At the G0W0@r2SCAN level, defect chalcopyrite CdAl2S4 in I-4 shows a smallest direct energy gap from single-shot GW with r²SCAN orbitals and eigenvalues of 4.73 eV and an E$_g$,dir − E$_g$ (G0W0 on r2SCAN) of 0.05 eV. As measured, it has a band gap of 4.2 eV (tetragonal, approximate).
At the r²SCAN level, ε-Hf$_3$N$_2$ shows a total magnetic moment per atom of 0.0 μ_B/atom.